| formula | symmetry | system | method | remark | result |
|---|---|---|---|---|---|
| tetragonal ordered PbHf₀.₅Zr₀.₅O₃ | P4/mmm, no. 123 | - | AM05 | doubtful | mean electron mass 0.27 m_e |
| tetragonal intermetallic Zr₂OsCu | P4/mmm, no. 123 | +0.8% uniaxial strain along [110] | GGA-PBE | doubtful: the differences between the cells may be largely numerical noise or rounding | density of states within about 0.2 eV of the Fermi level 0.809 states/eV per atom; mean Fermi velocity 3.227 10⁵ m/s |
| tetragonal VMgPCl | P4/mmm, no. 123 | -2.25% biaxial strain in the (001) plane, other dimensions held | GGA-PBE | - | largest spin moment on one atom 2.351 μB; energy relative to the unstrained cell 9.757 meV/atom; mean in-plane stress, positive in tension -4.318 GPa |
| Cd3ZnS4 | Cm | +2.4% uniaxial strain along [100], other dimensions held | HSE06@PBE | - | calculated smallest direct gap 2.098 eV |